Computed values

* Li2TaNbO6 (I4mm), -0.75% biaxial strain in the (001) plane: HSE06@PBE calculated band gap 4.0 eV
* MnPtGeSi (#4): PET-OMat-S (machine-learned potential) bulk modulus K 125 GPa